Simulation summary

the reaction Sc(Me-amd)Cp2* → ScCp2* + Me-amd* on Al/Sc-terminated Al3Sc(111) precovered with 2.0 Me-amd per nm² (2.03 nm² cell, Me-amd: N,N'-dimethylacetamidinate) was studied in rev-vdW-DF2, where its breaking Sc-N bond distance at the TS equals 2.98 Å, its TS imaginary mode frequency with a frozen slab (absolute value) equals 57 1/cm, its Bader charge on the adsorbate in the transition state (net) equals -1.87 e and its zero-point energy correction to the forward activation energy equals -0.04 eV.